Computed values

At the PBEsol level, the (010) surface of Ga2Al3As4Sb (space group Imm2) (4.1 Å film) shows an electron affinity of 3.84 eV.
At the PBEsol level, a (010) slab of YNbN2O (space group #26) (t_film = 12.3 Å) shows an electron affinity of 3.37 eV.
According to sX-LDA, a (100) slab of RaCd2P2 (space group #139) (t_film = 8.5 Å) has an electron affinity of 3.73 eV.
At the PBEsol level, a (010) slab of Pb5S4Te (space group #71) (t_film = 12.1 Å) shows an electron affinity of 3.47 eV.
At the HSE06+D3 level, an isolated sheet of BiInSb2Se6 (space group #8) (2L) (remark: doubtful) shows an electron affinity of 4.57 eV.
At the LDA level, a neutral Al vacancy in a sheet of AlSCl (36-atom cell) (remark: doubtful) shows an electron affinity of 7.18 eV.
According to LDA, a (100) slab of CsNa2TaS4 (space group #121) (t_film = 14.4 Å) has an electron affinity of 3.83 eV.
At the r²SCAN level, a (100) slab of SnHg3S4 (space group #121) (t_film = 12.0 Å) shows an electron affinity of 4.28 eV.
According to HSE06, an isolated sheet of CoCl3 has an electron affinity of 4.63 eV.
At the r2SCAN+D3(BJ) level, an isolated sheet of MgMoF6 (space group #12) (1 monolayer) shows an electron affinity of 6.03 eV.
According to r²SCAN, a (100) slab of KNOF2 (space group #62) (t_film = 10.3 Å) has an electron affinity of 3.52 eV.
At the PBEsol level, the (100) surface of SrAl2Te4 (space group I422) (8.2 Å film) shows an electron affinity of 3.57 eV.
According to r2SCAN+D3(BJ)-ATM, the (11-20) surface of InAl3BAs5 (space group R3m) (5.9 Å film) has an electron affinity of 4.55 eV.
At the PBEsol+D3(BJ) level, a (100) surface slab of CsHSe (about 10 Å thick, orientation given in the ordered crystal's axes, with thallium in place of the outermost cesium) shows an electron affinity of 2.43 eV.
According to HSE06+D3, a sheet of SnGeSe4 (space group C2/c) (1 layer) has an electron affinity of 5.31 eV.
At the HSE12s level, a (110) slab of pyrite-type PbO2 (space group #205) (t_film = 3.8 Å) shows an electron affinity of 6.49 eV.
At the PBEsol level, a (10-10) slab of 2H-AgAlO2 (t_film = 10.0 Å) shows an electron affinity of 4.09 eV.
According to r2SCAN+D3(BJ), the (100) surface of MgAg2SiS4 (space group I-42m) (13.7 Å film) has an electron affinity of 4.87 eV.
According to LDA, a neutral missing Te atom (V_{Te}) (site 1 of 2) in a sheet of CuAlTe2 (cell size N_atoms = 36) has an electron affinity of 3.79 eV.
At the r2SCAN+D3(BJ) level, a (001) slab of Sc2S3 (space group #70) (t_film = 21.8 Å) shows an electron affinity of 4.25 eV.
At the PBEsol level, a (11-20) slab of YAgSe2 (space group #164) (t_film = 12.1 Å) shows an electron affinity of 3.82 eV.
At the r²SCAN level, Se-site As (As_{Se}) in a sheet of Th2S2SeH2 (1 in every 4 substituted) shows an electron affinity of 6.88 eV.
According to r²SCAN, a (110) surface slab of LaPtAs (approximately 7 Å thick, indexed in the unit cell of the ordered structure) has an electron affinity of 3.47 eV.
According to r²SCAN, a (010) slab of MgCd2S3 (space group #36) (t_film = 3.5 Å) has an electron affinity of 3.20 eV.
At the PBEsol+D3(BJ) level, the (010) surface of GaAlSSe2 (space group Cc) (11.5 Å film) shows an electron affinity of 3.72 eV.
When CdTe (cubic, F-43m) is measured, the electron affinity is 4.28 eV. According to r²SCAN, a (010) slab of CdTe (space group #61) (t_film = 9.2 Å) has an electron affinity of 3.61 eV.
At the r²SCAN level, the (001) surface of Hf3N4 (space group C2/m) (5.4 Å film) shows an electron affinity of 2.94 eV.
At the HSE06 level, a (100) slab of BeP2 (space group #14) (t_film = 7.9 Å) shows an electron affinity of 3.76 eV.
At the LDA level, a (010) slab of CdSbO2Cl (space group #11) (t_film = 8.0 Å) shows an electron affinity of 3.84 eV.
According to PBEsol+D3(BJ), the (110) surface of LiHTe (space group Pmc21) (3.7 Å film) has an electron affinity of 2.11 eV.
At the PBEsol level, the (010) surface of CsHgBrI2 (space group P21/m) (10.1 Å film) shows an electron affinity of 3.84 eV.
According to HISS, a (111) slab of Cs2CeCl6 (space group #225) (t_film = 6.1 Å) has an electron affinity of 4.48 eV.